DFT results

Calculations on intermetallic Sr6Pd2In in Immm, No. 71 with r2SCAN yield a mean Bader basin volume V_Bader of Sr of 26.7 Å³, a mean Bader basin volume V_Bader of Pd of 42.7 Å³ and a mean Bader basin volume V_Bader of In of 64.6 Å³.
With r2SCAN, we obtain for RbPuSbO6 in Imma, No. 74 an electron occupation of the 4p subshell per rubidium atom of 6.0, an occupied Rb 4p band center relative to the valence band maximum of -9.87 eV, an electron occupation of the 6d subshell per plutonium atom of 1.6, an occupied Pu 6d band center relative to the valence band maximum of -3.95 eV, an electron occupation of the 5f subshell per plutonium atom of 4.7 and an occupied Pu 5f band center relative to the valence band maximum of -2.10 eV.
With r2SCAN, we obtain for intermetallic ScRhGaAl4 in P4/mmm, No. 123 a stiffness coefficient c11 of 223 GPa, a stiffness coefficient c12 of 37.5 GPa, a stiffness coefficient c13 of 63.4 GPa, a stiffness coefficient c33 of 205 GPa, a stiffness coefficient c44 of 73.0 GPa and a stiffness coefficient c66 of 49.1 GPa.
With r2SCAN+rVV10, we obtain for La6IrTe2 (lanthanum iridium telluride) in P-62m, No. 189 (remark: metallic, and in good metals electrons carry most of the heat) a ratio of bulk modulus to shear modulus of 1.79, a vl of 3.43 km/s, a shear sound velocity of 1.94 km/s, an average sound velocity of 2.16 km/s, a Debye temperature of 206 K and a κL,min of 0.42 W m-1 K-1.
Calculations on C8H16Cl5NbO2 in P-1, No. 2 with r2SCAN+rVV10 yield an electron occupation of the 2p subshell per oxygen atom of 4.3, an occupied O 2p band center relative to the valence band maximum of -4.06 eV, an electron occupation of the 3p subshell per chlorine atom of 5.4 and an occupied Cl 3p band center relative to the valence band maximum of -1.33 eV.
Calculations on intermetallic Pt2FeAl in P4/mmm, No. 123 with r2SCAN yield an electronic density of states N(EF) with SO coupling of 0.36 per eV per atom and an atomisation energy per atom including spin-orbit effects of 5.30 eV atom⁻¹.
Calculations on Cs2NaFeF6 in Fm-3m with GW (G₀W₀@r2SCAN) yield a computed E_gap of 6.47 eV.
With r2SCAN+U, we obtain for ThNp2F11 (thorium neptunium fluoride) in Ibam, No. 72 an electron occupation of the 5f subshell per neptunium atom of 3.8, an occupied Np 5f band center relative to the Fermi level of -1.51 eV, an electron occupation of the 2p subshell per fluorine atom of 5.5 and an occupied F 2p band center relative to the Fermi level of -5.61 eV.